r2SCAN+rVV10 predicts that Y₂MoO₇ (#2) has a largest atom-resolved magnetic moment of 0.60 Bohr magnetons, a μ_0M of 0.00 T and a min(E_non-FM) − E_FM of -13 meV per magnetic atom.

r2SCAN meta-GGA gives Y₂Fe₂GaGe₂Si (#38) a largest atom-resolved magnetic moment of 2.69 Bohr magnetons, a μ_0M of 0.42 T, a magnitude of the spin polarisation of the Fermi-level density of states of 0.00 % and a min(E_non-FM) − E_FM of 6 meV per magnetic atom.

r2SCAN meta-GGA gives Y₆Fe₃Ni (#38) (remark: the magnetic order is undecided) a largest atom-resolved magnetic moment of 2.70 Bohr magnetons, a μ_0M of 0.21 T, a magnitude of the spin polarisation of the Fermi-level density of states of 35 % and a min(E_non-FM) − E_FM of 0.0 meV per magnetic atom.

r2SCAN+U gives Ca₂W₂O₇ (#88) a largest atom-resolved magnetic moment of 0.47 Bohr magnetons, a μ_0M of 0.17 T and a min(E_non-FM) − E_FM of 9 meV per magnetic atom.

r2SCAN meta-GGA gives CaMn₃O₄ (#31) a largest atom-resolved magnetic moment of 3.87 Bohr magnetons, a μ_0M of 0.00 T and a min(E_non-FM) − E_FM of -159.4 meV per magnetic atom.

r2SCAN meta-GGA predicts that La₃B₂ (#127) has a largest atom-resolved magnetic moment of 0.18 Bohr magnetons, a μ_0M of 0.00 T, a magnitude of the spin polarisation of the Fermi-level density of states of 0.00 % and a min(E_non-FM) − E_FM of -153 meV per magnetic atom.

DFT (PBEsol) predicts that TcMn₄Os₅ (#123) has a largest atom-resolved magnetic moment of 2.03 Bohr magnetons, a μ_0M of 0.00 T, a magnitude of the spin polarisation of the Fermi-level density of states of 0.00 % and a min(E_non-FM) − E_FM of -115 meV per magnetic atom.

HSE06 hybrid DFT gives Li₂Sc₃Cr₃O₆(CO₃)₄ (#2) (remark: the magnetic order is undecided) a largest atom-resolved magnetic moment of 2.38 Bohr magnetons, a μ_0M of 0.00 T and a min(E_non-FM) − E_FM of -99 meV per magnetic atom.

r2SCAN meta-GGA gives VMn₄B₃ (#140) a largest atom-resolved magnetic moment of 2.03 Bohr magnetons, a μ_0M of 1.02 T and a magnitude of the spin polarisation of the Fermi-level density of states of 15 %.

r2SCAN+U+rVV10 predicts that Cr₂SnO₅ (#15) has a largest atom-resolved magnetic moment of 2.39 Bohr magnetons, a μ_0M of 0.00 T and a min(E_non-FM) − E_FM of -56 meV per magnetic atom.

r2SCAN+rVV10 gives Cu₂TiO₃(SeO₃) (#57) a largest atom-resolved magnetic moment of 0.65 Bohr magnetons, a μ_0M of 0.00 T and a min(E_non-FM) − E_FM of -15 meV per magnetic atom.

r2SCAN+rVV10 gives Zr₃O₇ (#59) a largest atom-resolved magnetic moment of 0.56 Bohr magnetons, a μ_0M of 0.00 T and a min(E_non-FM) − E_FM of -13 meV per magnetic atom.

r2SCAN meta-GGA gives ZrTi₃CrMn₃Fe₄ (#6) a largest atom-resolved magnetic moment of 2.69 Bohr magnetons, a μ_0M of 0.73 T and a magnitude of the spin polarisation of the Fermi-level density of states of 15 %.

r2SCAN+rVV10 predicts that FeScAlCrTe₆ (#8) has a largest atom-resolved magnetic moment of 3.37 Bohr magnetons, a μ_0M of 0.12 T and a min(E_non-FM) − E_FM of -138 meV per magnetic atom.

r2SCAN+rVV10 predicts that Fe3TaSe5 (C2/m) has a largest atom-resolved magnetic moment of 3.29 Bohr magnetons, a μ_0M of 0.00 T, a magnitude of the spin polarisation of the Fermi-level density of states of 31 % and a min(E_non-FM) − E_FM of -142 meV per magnetic atom.

r2SCAN meta-GGA predicts that Nb₃Mn₂Ge (#141) has a largest atom-resolved magnetic moment of 2.75 Bohr magnetons, a μ_0M of 0.00 T, a magnitude of the spin polarisation of the Fermi-level density of states of 0.00 % and a min(E_non-FM) − E_FM of -30 meV per magnetic atom.